Computed values

compound & space group & theory & result \\
\hline
Rb3AuBrCl & P21/m & r²SCAN+rVV10 & Cl 3p electron count per atom (filled states) 5.8; mean energy of the filled chlorine 3p states measured from the valence band edge -1.95 eV \\
gamma-K$_5$YbMo$_4$O$_{16}$ & - & DFT (r2SCAN) & K 3p electron count per atom (filled states) 6.0; mean energy of the filled potassium 3p states measured from the valence band edge -11.17 eV; Yb 5d electron count per atom (filled states) 1.2; mean energy of the filled ytterbium 5d states measured from the valence band edge -2.92 eV; Yb 4f electron count per atom (filled states) 13; mean energy of the filled ytterbium 4f states measured from the valence band edge -1.24 eV \\
ordered Pd$_3$Sn$_{0.75}$Si$_{0.25}$ & P4/mmm & DFT (r2SCAN) & Si 3p electron count per atom (filled states) 2.5; occupied Si 3p band centre relative to E$_F$ -4.47 eV \\
Sr2YZn6 & P6/mmm & DFT (r2SCAN) & Y 4d electron count per atom (filled states) 2.5; occupied Y 4d band centre relative to E$_F$ -1.79 eV; Zn 3d electron count per atom (filled states) 10; occupied Zn 3d band centre relative to E$_F$ -7.31 eV \\
intermetallic Mg$_3$Pd$_2$PtIn$_3$ & P-62m & DFT (r2SCAN) & Pd 4d electron count per atom (filled states) 9.5; occupied Pd 4d band centre relative to E$_F$ -3.23 eV; Pt 5d electron count per atom (filled states) 9.3; occupied Pt 5d band centre relative to E$_F$ -3.49 eV; In 5s electron count per atom (filled states) 1.3; occupied In 5s band centre relative to E$_F$ -5.87 eV \\
Ra$_2$PCl & R-3m & r²SCAN+rVV10 & P 3p electron count per atom (filled states) 5.0; mean energy of the filled phosphorus 3p states measured from the valence band edge -0.34 eV; Cl 3p electron count per atom (filled states) 5.8; mean energy of the filled chlorine 3p states measured from the valence band edge -4.56 eV \\
Ca2Ni2Rh3B4 & Fmmm & DFT (r2SCAN) & Ni 3d electron count per atom (filled states) 8.8; occupied Ni 3d band centre relative to E$_F$ -2.36 eV; Rh 4d electron count per atom (filled states) 8.3; occupied Rh 4d band centre relative to E$_F$ -3.74 eV; B 2p electron count per atom (filled states) 2.6; occupied B 2p band centre relative to E$_F$ -4.07 eV \\
intermetallic FeCoGa$_2$ & P4/mmm & DFT (r2SCAN) & Ga 4p electron count per atom (filled states) 2.4; occupied Ga 4p band centre relative to E$_F$ -4.58 eV \\
intermetallic Ca$_2$YGa$_6$ & P6/mmm & DFT (r2SCAN) & Y 4d electron count per atom (filled states) 1.9; occupied Y 4d band centre relative to E$_F$ -1.93 eV; Ga 4s electron count per atom (filled states) 1.0; occupied Ga 4s band centre relative to E$_F$ -6.92 eV; Ga 4p electron count per atom (filled states) 2.6; occupied Ga 4p band centre relative to E$_F$ -2.54 eV \\
niobium fluoride NbF$_5$ & Pnma & r²SCAN+rVV10 & Nb 4d electron count per atom (filled states) 2.2; mean energy of the filled niobium 4d states measured from the valence band edge -2.88 eV; F 2p electron count per atom (filled states) 5.4; mean energy of the filled fluorine 2p states measured from the valence band edge -1.45 eV \\
PdHg & P213 & DFT (r2SCAN) & Pd 4d electron count per atom (filled states) 9.6; occupied Pd 4d band centre relative to E$_F$ -2.34 eV; Hg 5d electron count per atom (filled states) 9.9; occupied Hg 5d band centre relative to E$_F$ -7.49 eV \\
C$_{11}$H$_{11}$NO$_5$Zn & P-1 & r²SCAN+rVV10 & N 2p electron count per atom (filled states) 2.8; mean energy of the filled nitrogen 2p states measured from the valence band edge -4.54 eV; H 1s electron count per atom (filled states) 0.7; mean energy of the filled hydrogen 1s states measured from the valence band edge -5.27 eV; Zn 3d electron count per atom (filled states) 9.9; mean energy of the filled zinc 3d states measured from the valence band edge -4.29 eV \\